Computed values

When the aqueous half-reaction [Cu(HS)(H2O)4]⁺ + e⁻ ⇌ [Cu(HS)(H2O)] + 3 H2O (ligand, in any protonation state: sulfide) is calculated with r2SCAN-D4/SMD//B3LYP-D4 with no outer waters and a literature proton hydration energy (remark: the same calculation in ωB97M-V/SMD missed its lab check; the method's mean absolute error on like measurements is 0.26 V), the E° vs SHE is 0.46 V.